Formula  Symmetry  System  Theory  Remark  Isotropic hyperfine parameter a(⁶⁹Ga) [MHz]  b(⁶⁹Ga) (axial hf term, A∥ = a + 2b) [MHz]
wurtzite gallium mononitride  P6_3mc  Rh(i), charge 0, spin 1/2, about C1 symmetry, nucleus: Ga with 4 N at 1.91 to 2.04 Å and 1 Rh at 2.50 Å, 2.5 Å from the atom with the most spin  r2SCAN on HSE06 geometries  the isotropic part lacks core polarization; in a test radical the isotropic part was over 25% off the all-electron value  -40.9  3.95
monoclinic gallium sesquioxide  -  V(O)-Zn(Ga), charge 0, spin 1/2, on the O site with 3 Ga at a mean 1.91 Å and the Ga site with 6 O at a mean 2.00 Å, about C1 symmetry, nucleus: Ga with 3 O at 1.84 to 1.88 Å, with the most spin  hybrid DFT (HSE06)  this charge is never the stable one; the isotropic part lacks core polarization  2462  78.1